When the Σ75 (7-51)[11-2] symmetric tilt grain boundary in CsCl-type RuAl is calculated with PBEsol + Landauer transport (remark: the same calculation in r2SCAN missed its lab check on pure metals' clean boundaries; its magnetic state is unsure), the spin-up resistance-area product is 2.00 fΩ m² and the RA of the spin-down channel alone is 2.00 fΩ m².
When Mn_Al substitution at the (112)[1-10] STGB in θ-CuAl<sub>2</sub> (with 1.21 solute atoms per square nanometre) is calculated with LDA + Landauer transport (remark: the same calculation in r2SCAN missed its lab check on pure metals' clean boundaries; may include another fault beside the boundary; a lower structure may exist; what a magnetic solute adds depends strongly on the functional; may not be converged), the spin-up resistance-area product is 1.06 fΩ m² and the RA of the spin-down channel alone is 1.38 fΩ m².
When the Σ9 (114)[1-10] symmetric tilt grain boundary in bcc V is calculated with PBEsol + Landauer transport (remark: the same calculation in r2SCAN missed its lab check; its magnetic state is unsure), the spin-up resistance-area product is 1.19 fΩ m² and the RA of the spin-down channel alone is 1.19 fΩ m².
We ran PBEsol + Landauer transport on the C54 TiSi2(001) / 4 atomic planes of hcp Ti(0001) / bcc Mo(110) junction (bottom layer first, surface-cell ratio 7:19:21, strain ≤ 2.9%, close-packed rows twisted 11° at the lower interface and 0° at the upper, axes ordered a < b < c) (remark: the same calculation in r2SCAN missed its lab check on sharp joins of pure metals; an idealized interface; its magnetic state is unsure; a lower structure may exist) and found that its spin-up resistance-area product is 7.98 fΩ m² and its RA of the spin-down channel alone is 7.98 fΩ m².
We ran r²SCAN + Landauer transport on Mn substituting for Si at the (011) twin boundary in C54 TiSi<sub>2</sub> (solute coverage 0.88 nm⁻², axes a < b < c) (remark: this method missed its lab check on pure metals' clean boundaries; what a magnetic solute adds depends strongly on the functional; the functionals differ on the solute's moment; may not be converged) and found that its spin-up resistance-area product is 2.31 fΩ m² and its RA of the spin-down channel alone is 1.98 fΩ m².
When the bcc Mo(110) / about 7 Å of melt-quenched MoO2 / hcp Ru(0001) junction (the lowest in energy of 3 small samples, listed from the bottom up, matched at 14:15 surface cells, strained by up to 1.4%, each crystal's close-packed rows turned from the last one's by 11°) is calculated with r²SCAN + Landauer transport (remark: this method missed its lab check on sharp joins of pure metals; a learned potential made the glass; the film has reacted with the leads), the spin-up resistance-area product is 19.3 fΩ m² and the RA of the spin-down channel alone is 17.2 fΩ m².
We ran PBEsol + Landauer transport on the hcp Ti(0001) / bcc Mo(110) junction (the lowest in energy of 3 small samples, listed from the bottom up, matched at 14:15 surface cells, strained by up to 0.7%, close-packed rows parallel, with about 50% of the atoms exchanged at random between the two interfacial planes) (remark: the same calculation in r2SCAN missed its lab check on sharp joins of pure metals; the mixing is imposed, and needn't be stable; may not be converged; its magnetic state is unsure) and found that its spin-up resistance-area product is 4.33 fΩ m² and its RA of the spin-down channel alone is 4.33 fΩ m².
When Co at the Σ3(111)[1-10] symmetric tilt CTB of fcc Cu (Cu-site substitution, solute areal density 1.51 nm⁻²) is calculated with PBEsol + Landauer transport (remark: the same calculation in r2SCAN missed its lab check on pure metals' clean boundaries; the solute hardly binds there; the solute's site lies off the boundary plane; the functionals differ widely on the added resistance; what a magnetic solute adds depends strongly on the functional; may not be converged), the spin-up resistance-area product is 0.115 fΩ m² and the RA of the spin-down channel alone is 0.563 fΩ m².
When the stack of fcc copper (111) topped by C40-phase VSi<sub>2</sub> (0001) (lowest layer listed first, 3 and 1 surface cells matched, strain within 1.7%, close-packed rows parallel) is calculated with r²SCAN + Landauer transport (remark: this method missed its lab check on sharp joins of pure metals; an idealized interface; its magnetic state is unsure), the spin-up resistance-area product is 7.08 fΩ m² and the RA of the spin-down channel alone is 6.86 fΩ m².
When Mn substituting for Ni at the Σ3 (112)[1-10] symmetric tilt grain boundary in CsCl-type NiAl (1.24 solute atoms per nm²) is calculated with r²SCAN + Landauer transport (remark: this method missed its lab check on pure metals' clean boundaries; what a magnetic solute adds depends strongly on the functional; may not be converged), the spin-up resistance-area product is 0.588 fΩ m² and the RA of the spin-down channel alone is 1.21 fΩ m².
We ran LDA + Landauer transport on the B20 CoSi(001)/F/B20 CoSi(001) junction with 7.8 F atoms/nm² (bottom-to-top order, close-packed directions parallel) (remark: the same calculation in r2SCAN missed its lab check on sharp joins of pure metals; an idealized interface; sensitive to the cell, as the crystal has few channels; its magnetic state is unsure) and found that its spin-up resistance-area product is 118 fΩ m² and its RA of the spin-down channel alone is 86.3 fΩ m².
When the hcp-Ti (31-42) twin GB is calculated with r²SCAN + Landauer transport (remark: this method missed its lab check; may depend on the cell's size), the spin-up resistance-area product is 5.83 fΩ m² and the RA of the spin-down channel alone is 6.55 fΩ m².
When the D022 Al3Nb(112) / 7.3 O atoms per nm² / D022 Al3Nb(112) junction (sequence from the lowest layer up, close-packed rows parallel, top and bottom leads aligned) is calculated with LDA + Landauer transport (remark: the same calculation in r2SCAN missed its lab check on sharp joins of pure metals; an idealized interface; sensitive to the cell, as the crystal has few channels; its magnetic state is unsure), the spin-up resistance-area product is 22.2 fΩ m² and the RA of the spin-down channel alone is 22.2 fΩ m².
We ran PBEsol + Landauer transport on bcc-Mo(110)/O/bcc-Mo(110) with an interfacial O areal density of 35.6 nm⁻² (bottom-to-top order, close-packed directions parallel) (remark: the same calculation in r2SCAN missed its lab check on sharp joins of pure metals; an idealized interface; a lower structure may exist) and found that its spin-up resistance-area product is 17.4 fΩ m² and its RA of the spin-down channel alone is 16.7 fΩ m².
When a rock-salt TiN(001) barrier layer of 6 atomic planes between fcc Rh(111) leads (bottom/middle/top, surface cell ratio 16:11:16, ε<sub>max</sub> = 1.6%, in-plane rotation of close-packed rows between adjacent crystals 4° (lower interface), 4° (upper interface), twin-related leads) is calculated with PBEsol + Landauer transport (remark: the same calculation in r2SCAN missed its lab check on sharp joins of pure metals; an idealized interface; its magnetic state is unsure), the spin-up resistance-area product is 7.62 fΩ m² and the RA of the spin-down channel alone is 7.62 fΩ m².
We ran PBEsol + Landauer transport on Ti substituting for Al at the Σ5 (210)[001] symmetric tilt grain boundary in L12 Al<sub>3</sub>Sc (with 0.89 solute atoms per square nanometre) (remark: the same calculation in r2SCAN missed its lab check on pure metals' clean boundaries; what a magnetic solute adds depends strongly on the functional; the functionals differ on the solute's moment; may not be converged; its magnetic state is unsure) and found that its spin-up resistance-area product is 4.01 fΩ m² and its RA of the spin-down channel alone is 3.85 fΩ m².
We ran PBEsol + Landauer transport on Ni at the Σ11 (113)[1-10] STGB in fcc Rh (Rh-site substitution, solute areal density 1.19 nm⁻²) (remark: the same calculation in r2SCAN missed its lab check on pure metals' clean boundaries; what a magnetic solute adds depends strongly on the functional; the functionals differ on the solute's moment; may not be converged; its magnetic state is unsure) and found that its spin-up resistance-area product is 0.434 fΩ m² and its RA of the spin-down channel alone is 0.434 fΩ m².
When a pair of C11b MoSi<sub>2</sub>(110) leads with 11.3 × 10¹⁴ atoms cm⁻² of Cl between them (bottom-to-top order, close-packed directions parallel) is calculated with r²SCAN + Landauer transport (remark: this method missed its lab check on sharp joins of pure metals; an idealized interface; sensitive to the cell, as the crystal has few channels), the spin-up resistance-area product is 244 fΩ m² and the RA of the spin-down channel alone is 284 fΩ m².
When the fcc Cu(111) / L10 TiAl(101) junction (stacking from bottom to top, 18:7 coincidence cell, strain ≤ 1%, close-packed rows rotated by 19° from one crystal to the next) is calculated with LDA + Landauer transport (remark: the same calculation in r2SCAN missed its lab check on sharp joins of pure metals; an idealized interface; its magnetic state is unsure), the spin-up resistance-area product is 2.22 fΩ m² and the RA of the spin-down channel alone is 2.22 fΩ m².
We ran LDA + Landauer transport on the hcp Ru (10-13)[1-210] symmetrical tilt grain boundary containing Co (Ru-site substitution, solute areal density 1.5 nm⁻²) (remark: the same calculation in r2SCAN missed its lab check on pure metals' clean boundaries; the functionals differ widely on the added resistance; what a magnetic solute adds depends strongly on the functional; the functionals differ on the solute's moment; may not be converged; its magnetic state is unsure) and found that its spin-up resistance-area product is 0.646 fΩ m² and its RA of the spin-down channel alone is 0.646 fΩ m².
When bcc-Mo(110)/MoO<sub>2</sub>/bcc-Mo(110) with a roughly 7 Å melt-quenched MoO<sub>2</sub> layer (lowest total energy among 3 small samples, stack order bottom → top, close-packed rows aligned parallel) is calculated with PBEsol + Landauer transport (remark: the same calculation in r2SCAN missed its lab check on sharp joins of pure metals; a learned potential made the glass; the film has reacted with the leads; its magnetic state is unsure), the spin-up resistance-area product is 12.7 fΩ m² and the RA of the spin-down channel alone is 11.9 fΩ m².
We ran LDA + Landauer transport on the junction of 2 hcp Ti(0001) monolayers sandwiched between bcc W(110) electrodes (stack given from the bottom up, 15/14/15 in-plane cell matching, maximum strain 1.3%, parallel close-packed rows) (remark: the same calculation in r2SCAN missed its lab check on sharp joins of pure metals; an idealized interface; a layer is distorted or partly rebuilt; its magnetic state is unsure) and found that its spin-up resistance-area product is 3.56 fΩ m² and its RA of the spin-down channel alone is 3.56 fΩ m².
We ran PBEsol + Landauer transport on the Σ17 (410)[001] symmetric tilt grain boundary in rock-salt ZrN (remark: the same calculation in r2SCAN missed its lab check on pure metals' clean boundaries; its magnetic state is unsure) and found that its spin-up resistance-area product is 2.39 fΩ m² and its RA of the spin-down channel alone is 2.39 fΩ m².
We ran LDA + Landauer transport on the Σ25 (430)[001] symmetric tilt grain boundary in fluorite CoSi2 (remark: the same calculation in r2SCAN missed its lab check on pure metals' clean boundaries; a lower structure may exist; may depend on the cell's size; its magnetic state is unsure) and found that its spin-up resistance-area product is 2.79 fΩ m² and its RA of the spin-down channel alone is 2.79 fΩ m².